According to MACE-MPA-0 (machine-learned potential), CoRh (space group P3m1) has a lowest zone-center optical phonon frequency (negative if imaginary) of 67.11 cm⁻¹. At the PET-OMat-S (machine-learned potential) level, AlAs3Ga2 (space group No. 44) (under biaxial strain of +4.5% in the (001) plane) shows a lowest zone-center optical phonon frequency (negative if imaginary) of 78.92 cm⁻¹. According to PET-OMAD-S (machine-learned potential), a two-dimensional structure of yttrium(III) chloride (YCl3) (ε_biax = -0.75% in plane) has a lowest zone-center optical phonon frequency (negative if imaginary) of 49.66 cm⁻¹. At the PW91 level, beta-cuprous chloride (under biaxial strain of +0.5% in the (0001) plane) shows a lowest zone-center optical phonon frequency (negative if imaginary) of 43.40 cm⁻¹.